Computed values

1. PdInNiSn$_2$ (space group P3m1): HISS incompressibility 100 GPa
2. LaCu2B2C (space group I4/mmm): PBEsol incompressibility 142 GPa
3. Ni$_2$Ru$_3$ (space group R$\bar{3}$m): PBEsol incompressibility 287 GPa
4. AgAu$_3$In$_8$ (space group Pm$\bar{3}$m): PBEsol incompressibility 65 GPa
5. LiYAuAl (space group F$\bar{4}$3m): PBEsol incompressibility 89 GPa
6. Hf$_2$ZrN$_2$ (space group R3m): PBEsol incompressibility 201 GPa
7. CaHfSe$_3$ (space group P$\bar{1}$): PET-MAD-S 1.6 (machine-learned potential) incompressibility 33 GPa
8. MoAu$_3$ (space group R$\bar{3}$m): MACE-MPA-0 (machine-learned potential) incompressibility 150 GPa
9. HfRhSi$_2$ (space group Pmn2$_1$): PET-OMat-S (machine-learned potential) incompressibility 169 GPa
10. Ti2NbAl3 (space group P-3m1): PET-OMAD-S (machine-learned potential) incompressibility 115 GPa
11. Hf$_3$Ni (space group P4/mmm): PBEsol incompressibility 132 GPa
12. In$_2$GaAl$_2$Sb$_5$ (space group I$\bar{4}$m2): SevenNet-l3i5 (machine-learned potential) incompressibility 37 GPa